Calculated properties

Calculations on the pre-reaction complex of the gas-phase protolysis Hf(OH)2F2 + H2O → Hf(OH)3F + HF (multiplicity: singlet) with PW6B95-D3(BJ)//ωB97X-D3(BJ) (remark: not checked against measurements) yield an enthalpy at 298 K relative to the separated reactants of -56.9 kJ/mol.
With PW6B95-D3(BJ)//ωB97X-D3(BJ), we obtain for Al(CH3)2Cl + SiH2I2 → Al(CH3)ClI + SiH2ICH3 (gas-phase ligand exchange) (remark: not checked against measurements) an activation enthalpy at 298 K (from separated reactants, singlet path) of 66.1 kJ/mol.
Calculations on a defect pair of the P vacancy and a substitutional Te impurity at the P site (V_P–Te_P) in gallium phosphide (GaP) (charge +1, spin 1/2, about C1 symmetry, nucleus: Ga with 2 P at 2.41 to 2.43 Å, 1 Ga at 2.70 Å and 1 Te at 2.89 Å, 3.46 Å from the atom with the most spin) with HSE06 (remark: this charge is never the stable one; the isotropic part lacks core polarization) yield a principal ⁶⁹Ga hyperfine value (smallest in size) of 144 MHz, a principal ⁶⁹Ga hyperfine value (middle in size) of 156 MHz and a principal ⁶⁹Ga hyperfine value (largest in size) of 205 MHz.
Calculations on an O atom (neighbours Ga at 1.86 Å (which has 5 O), Ga at 1.86 Å (3 O); 3.15 Å from the defect) at an O vacancy (charge 0; the missing O was bonded to 3 Ga; nearest metals Ga at 1.5 Å, Ga at 1.7 Å, Ga at 2.5 Å, Ga at 3.3 Å and Ga at 3.5 Å) in amorphous In-Ga-Zn-O (In:Ga:Zn = 1:4:1) (1 eV smearing, energy calibration from the experimental ZnO peak position) with r²SCAN with a full core hole (remark: such values missed their lab check; a learned potential made the glass) yield an onset of the O K-edge absorption (where the cross-section reaches 0.25 Mb) of 531.65 eV, a centroid of the O K-edge absorption (over 528 to 548 eV) of 538.45 eV, a peak energy of the O K-edge absorption (1st of 5 peaks) of 534.4 eV, a peak energy of the O K-edge absorption (2nd of 5 peaks) of 536.7 eV, a peak energy of the O K-edge absorption (3rd of 5 peaks) of 539.5 eV and a peak energy of the O K-edge absorption (4th of 5 peaks) of 542.7 eV.
With r2SCAN, we obtain for a defect pair of H at an interstitial site and the Ge vacancy (H_i–V_Ge) in tetragonal germania (charge -3, Cs symmetry, atom: the defect's H, with 1 O as neighbours) a distance H···O (to the nearest acceptor that the O-H faces) of 2.07 Å, a distance O···O (to the nearest acceptor that the O-H faces) of 2.92 Å and an angle O-H···O (to the nearest acceptor that the O-H faces) of 142 degrees.
With r²SCAN+rVV10, we obtain for the band of the rock of CH3 bonded to N (mixed with the antisymmetric N-C stretch of CH3 bonded to N; the 2nd highest in wavenumber of 3 such; 2 modes per cell) at the reacting site after the step SiMe3(NMe2) → SiMe3* + NMe2* on Ru(0001), with a quarter layer of O in hcp hollows (2×2) (simulation cell of 1.0 nm²) (remark: not checked against measurements; the product may have lower forms) an infrared intensity (per cell, field normal to the surface) of 0.7 km/mol.
With transition-state theory on r²SCAN+rVV10, we obtain for the reaction Y-O + NH3 → Y-NH2 + H-O of one molecule with one Y-O bond in amorphous phase of Y2Si2O7 (one 2.26 Å target bond screened for a low TS and a low product, attacked Y coordinated by 8 O, leaving O coordinated by 1 Si and 2 Y at 98° and 141° to the bond) (remark: not checked against measurements; a learned potential made the glass; other bonds change too; may be several orders of magnitude too high; the search is unsure in glasses with a metal; the attacked bond doesn't fully break; no tunnelling or back reaction) a log10 of the rate constant in s⁻¹ (once the molecule is beside the bond, 25 °C) of 1.6 and a log10 of the rate per bond in s⁻¹ (in equilibrium with the gas at 1 bar, 25 °C) of 1.6.
With r2SCAN, we obtain for an O atom (bonded to 3 In and 1 Zn; to 2 In and 1 Zn without the defect; 3.21 Å from the defect) at an O vacancy (charge +2; the missing O was bonded to 2 In and 2 Zn; nearest metals In at 1.8 Å, Zn at 2.0 Å, Zn at 2.3 Å, In at 3.0 Å and Ga at 3.3 Å) in amorphous In-Ga-Zn-O (In:Ga:Zn = 2:3:1) (remark: such values missed their lab check; a learned potential made the glass) a quadrupole coupling C_Q of ¹⁷O of 1.65 MHz and a field-gradient asymmetry η of 0.62.